We ran PBEsol ΔSCF on r²SCAN+rVV10 geometries on a surface Ga atom (bonded to 3 N, and to Cl of the adsorbate; 1.6 Å below the adsorbate-free surface's top heavy atom) beside reacted SiMe3Cl (split into C3H9FSi (with F from the slab, with no bond to the surface) and Cl (on Ga)) on GaN(10-10), with one F on each top Ga and one H on each top N (coverage 1.01 per nm²) (remark: its lab check passed, but had no case like this; other products may be lower) and found that its Ga 2p3/2 chemical shift referenced to the substrate's own Ga 2p3/2 line is 0.33 eV. We ran HSE06 at r²SCAN's lattice on interstitial H next to interstitial H in wurtzite BeO (space group P63mc) (charge 0, C3v symmetry, local vibrational mode: the 3rd highest of 3, mainly a rattling of the whole H2 molecule) and found that its ν_harm is 1196 1/cm. We ran r²SCAN+rVV10 on the reaction Ta(NMe2)5 → Ta(NMe2)4* + NMe2* (dissociative adsorption) on bare siloxane-terminated α-quartz SiO2(0001) (in-plane supercell area of 1.44 nm²) (remark: another bond may react more easily; may be largely strain; charges from the smooth valence density) and found that its Bader charge summed over the atoms from the gas phase, adsorbed products is 0.06 e. We ran HSE06 (partly with r²SCAN force constants) + T-matrix and Boltzmann transport on B on Ga's site in ZnInGaO4 (space group R3m) (ordered model, charge +2, B relaxed off the site, no free-carrier scattering, 1e20 defects/cm³) (remark: the same calculation in r2SCAN missed its lab check on dopants that give free carriers; the defect's scattering is probably a little low; the real, disordered material conducts heat much less well) and found that its average inverse phonon lifetime due to defects at 2 THz is 52 ns⁻¹. When α-Ga2O3 (R-3c) with Zr on 3.12% of the Ga sites (1.3×10²¹ cm⁻³) (periodic array of neutral dopants, at the undoped r2SCAN lattice, no spin-orbit coupling) is calculated with LAK on r²SCAN geometries (remark: the same calculation in HSE06 missed its lab check), the conductivity effective mass along c (pristine host, rigid-band model, same electron density) is 0.455 mₑ and the m*_opt ⊥ c (undoped host, rigid bands, same n) is 0.430 mₑ. We ran r²SCAN+rVV10 on a bilayer of GaSe-type Ga2SSe (S-Ga-Ga-Se from the bottom) on PtSe2 midway between AbC AbbA and AbC BccB stacking (stacking notation starts at the bottom, capitals mark anions, common in-plane lattice imposed on the layers) (remark: not checked against measurements) and found that its energy relative to AbC AbbA stacking is 15.88 meV per unit cell, its interlayer gap Δz between the interfacial atomic planes is 3.281 Å and its dipole potential step (upper vacuum relative to lower vacuum) is 311.3 mV. When monoclinic (P21/c) HfO2 with Tb on 6.25% of the cation sites and compensating vacancies on 1.56% of the O sites (stress-free, one quasi-random Hf30Tb2O63 cell) is calculated with r²SCAN, the average low-frequency dielectric constant at constant strain is 17.5, the lowest principal low-frequency permittivity at constant strain, electronic plus ionic is 14.8, the intermediate principal static dielectric constant at constant strain is 18.0 and the largest principal static relative permittivity ε^S is 19.6. When randomly placed Zn atoms on Cu sites in Cu (space group Fm-3m) (25.0 per 100 lattice sites, atoms at rest, averaged over directions) is calculated with PBEsol + Kubo-Greenwood, the residual electrical resistivity is 4.1 μΩ·cm and the residual resistivity per unit defect concentration is 0.16 μΩ cm per % of sites. We ran r²SCAN on N_O in HfZrO4 (HZO) (space group #7) (at an O site coordinated by 2 Hf and 1 Zr (mean distance 2.11 Å), magnetic moment 1 μB in charge state 0 and 0 μB in charge state -1, metastable configuration in charge state -1) (remark: one charge is never the lowest (negative U); the host also self-traps holes; such energies were too low in their lab check) and found that its vertical emission energy for radiative capture of a hole by the defect in charge state -1 is 0.45 eV and its optical ionization energy (vertical) for hole detrapping from charge 0 is 2.68 eV. When an ordered alloy with Zr on 1 of 16 Ru sites in Ru (space group P63/mmc) (neutral Ru15Zr cell of symmetry P-6m2, in tension along [0001], other stresses relaxed) is calculated with r²SCAN (remark: run without spin, though a magnetic state lies lower at the highest stress), the deformation energy ΔE at 1% strain in tension is 2.1 meV per atom, the deformation energy ΔE at 2.5% strain in tension is 12.7 meV per atom, the deformation energy ΔE at 5% strain in tension is 47.9 meV per atom, the deformation energy ΔE at 7.5% strain in tension is 100.9 meV per atom, the deformation energy ΔE at 8.8% strain in tension is 132.5 meV per atom and the deformation energy ΔE at 10% strain in tension is 166.2 meV per atom. We ran ωB97M-V/SMD//B3LYP-D4 on the first transition state in the aqueous oxidation of the Si-H bond of SiH2(SiH3)-H (a cluster model of silicon) by H2O2 with HF (3 further explicit waters, etchant at 1 mol/L, its parts already together, multistep oxidation; at this point: Si-F forms and 2 H transfers) and found that its Wiberg bond order between the central Si and the leaving H is 0.93, its IAO net charge q(Si) of the central atom is 0.55 e, its charge of the departing H atom in the intrinsic atomic orbital basis is -0.16 e and its Wiberg bond index (WBI) for the incipient Si–F bond is 0.15. When an N atom (bonded to 2 C and Ti, and to Si of the surface; one of 3 alike) of intact adsorbed Ti(NMe2)4 on clean β-Si3N4(0001) surface (adsorbed at a surface density of 0.67 × 10¹⁴ per cm²) is calculated with HSE06 ΔSCF on r²SCAN+rVV10 geometries (remark: not checked against measurements; the surface is metastable, as it has a lower form; at best metastable, as a reacted form is lower), the shift in nitrogen 1s binding energy from that of nitrogen bonded to 2 C and Ti in gaseous tetrakis(dimethylamino)titanium is 2.52 eV.